First-principles data

* ScBi2FeO6 (R3): DFT (PBEsol) (remark: doubtful) effective mass of electrons 3.46 mₑ
* Sr2PbZrO6 (Fm-3m): DFT (PBE) effective mass of electrons 0.37 mₑ